Computed values

monoclinic HfO2, H_{i}–Sc_{Hf} pair, net spin moment: 1 μB for charge -1, 0 μB for charge -2; r2SCAN meta-GGA (remark: one charge is never the lowest (negative U); the pair isn't bound at some charges; such values missed their lab check); Franck–Condon energy E_FC in final charge state -1, from the ground-state geometry of initial charge state -2: 1.57 eV